Calculated properties

With r2SCAN, we obtain for LiZnInF6 (P321) a κ$_{lat}$ along the a axis at 300 K from the phonon Boltzmann equation in r2SCAN of 1.70 W/m-K, a r2SCAN lattice thermal conductivity κ$_L$ in the b direction at 300 K from the phonon Boltzmann equation of 1.70 W/m-K, a κ$_{ph}$ ∥ c (300 K, BTE, r2SCAN) of 1.93 W/m-K, a Λ$_{50}$ at 300 K (phonon BTE, r2SCAN) of 14.1 nm, a direction-averaged phonon thermal conductivity of the isotopically pure crystal at 300 K from the Boltzmann transport equation with r2SCAN of 1.78 W/m-K and a four-phonon contribution to the total scattering rate of heat-carrying phonons at 300 K (BTE, r2SCAN) of 11.0 %.
Calculations on monoclinic Na$_5$TaO$_5$ (C2/c) with r2SCAN yield a κ$_{lat}$ along the a axis at 300 K from the phonon Boltzmann equation in r2SCAN of 3.45 W/m-K, a r2SCAN lattice thermal conductivity κ$_L$ in the b direction at 300 K from the phonon Boltzmann equation of 2.64 W/m-K, a κ$_{ph}$ ∥ c (300 K, BTE, r2SCAN) of 2.93 W/m-K, a Λ$_{50}$ at 300 K (phonon BTE, r2SCAN) of 20.4 nm, a direction-averaged phonon thermal conductivity of the isotopically pure crystal at 300 K from the Boltzmann transport equation with r2SCAN of 3.07 W/m-K and a four-phonon contribution to the total scattering rate of heat-carrying phonons at 300 K (BTE, r2SCAN) of 7.3 %.
In experiments on ZrW2O8 (P213), the thermal conductivity is 0.8 W/(m K) (298 K). With r2SCAN, we obtain for monoclinic ZrW$_2$O$_8$ (C2/c) a κ$_{lat}$ along the a axis at 300 K from the phonon Boltzmann equation in r2SCAN of 2.29 W/m-K, a r2SCAN lattice thermal conductivity κ$_L$ in the b direction at 300 K from the phonon Boltzmann equation of 1.71 W/m-K, a κ$_{ph}$ ∥ c (300 K, BTE, r2SCAN) of 2.38 W/m-K, a Λ$_{50}$ at 300 K (phonon BTE, r2SCAN) of 4.3 nm, a direction-averaged phonon thermal conductivity of the isotopically pure crystal at 300 K from the Boltzmann transport equation with r2SCAN of 2.16 W/m-K and a four-phonon contribution to the total scattering rate of heat-carrying phonons at 300 K (BTE, r2SCAN) of 15.6 %.
As measured, MgTiO3 (R-3) has a thermal conductivity of 6.7 W/(m K) (ceramic, 298 K, 1.7% porosity) and a thermal conductivity of 7.53 W/(m K) (commercial dielectric ceramic grade). With r2SCAN, we obtain for geikielite (MgTiO3) (R-3) a κ$_{lat}$ along the a axis at 300 K from the phonon Boltzmann equation in r2SCAN of 12.28 W/m-K, a r2SCAN lattice thermal conductivity κ$_L$ in the b direction at 300 K from the phonon Boltzmann equation of 12.28 W/m-K, a κ$_{ph}$ ∥ c (300 K, BTE, r2SCAN) of 11.33 W/m-K, a Λ$_{50}$ at 300 K (phonon BTE, r2SCAN) of 47.6 nm, a direction-averaged phonon thermal conductivity of the isotopically pure crystal at 300 K from the Boltzmann transport equation with r2SCAN of 12.10 W/m-K and a four-phonon contribution to the total scattering rate of heat-carrying phonons at 300 K (BTE, r2SCAN) of 4.0 %.
Calculations on orthorhombic PbB$_4$O$_7$ (Pmn2$_1$) with r²SCAN+rVV10 yield a κ$_{lat}$ along the a axis at 300 K from the phonon Boltzmann equation in r2SCAN of 7.89 W/m-K, a r2SCAN lattice thermal conductivity κ$_L$ in the b direction at 300 K from the phonon Boltzmann equation of 11.42 W/m-K, a κ$_{ph}$ ∥ c (300 K, BTE, r2SCAN) of 11.74 W/m-K, a Λ$_{50}$ at 300 K (phonon BTE, r2SCAN) of 14.4 nm, a direction-averaged phonon thermal conductivity of the isotopically pure crystal at 300 K from the Boltzmann transport equation with r2SCAN of 10.59 W/m-K and a four-phonon contribution to the total scattering rate of heat-carrying phonons at 300 K (BTE, r2SCAN) of 9.0 %.
Calculations on orthorhombic CaTa$_2$O$_6$ with r2SCAN yield a κ$_{lat}$ along the a axis at 300 K from the phonon Boltzmann equation in r2SCAN of 4.27 W/m-K, a r2SCAN lattice thermal conductivity κ$_L$ in the b direction at 300 K from the phonon Boltzmann equation of 9.82 W/m-K, a κ$_{ph}$ ∥ c (300 K, BTE, r2SCAN) of 3.69 W/m-K, a Λ$_{50}$ at 300 K (phonon BTE, r2SCAN) of 23.2 nm, a direction-averaged phonon thermal conductivity of the isotopically pure crystal at 300 K from the Boltzmann transport equation with r2SCAN of 5.98 W/m-K and a four-phonon contribution to the total scattering rate of heat-carrying phonons at 300 K (BTE, r2SCAN) of 5.3 %.
With r2SCAN, we obtain for monoclinic CoP$_2$ (P2$_1$/c) a κ$_{lat}$ along the a axis at 300 K from the phonon Boltzmann equation in r2SCAN of 53.69 W/m-K, a r2SCAN lattice thermal conductivity κ$_L$ in the b direction at 300 K from the phonon Boltzmann equation of 64.72 W/m-K, a κ$_{ph}$ ∥ c (300 K, BTE, r2SCAN) of 59.50 W/m-K, a Λ$_{50}$ at 300 K (phonon BTE, r2SCAN) of 78.3 nm, a direction-averaged phonon thermal conductivity of the isotopically pure crystal at 300 K from the Boltzmann transport equation with r2SCAN of 57.25 W/m-K and a four-phonon contribution to the total scattering rate of heat-carrying phonons at 300 K (BTE, r2SCAN) of 3.9 %.
Calculations on tetragonal Li$_2$CN$_2$ (I4/mmm) with r2SCAN yield a κ$_{lat}$ along the a axis at 300 K from the phonon Boltzmann equation in r2SCAN of 16.25 W/m-K, a r2SCAN lattice thermal conductivity κ$_L$ in the b direction at 300 K from the phonon Boltzmann equation of 16.25 W/m-K, a κ$_{ph}$ ∥ c (300 K, BTE, r2SCAN) of 13.67 W/m-K, a Λ$_{50}$ at 300 K (phonon BTE, r2SCAN) of 24.2 nm, a direction-averaged phonon thermal conductivity of the isotopically pure crystal at 300 K from the Boltzmann transport equation with r2SCAN of 15.64 W/m-K and a four-phonon contribution to the total scattering rate of heat-carrying phonons at 300 K (BTE, r2SCAN) of 33.7 %.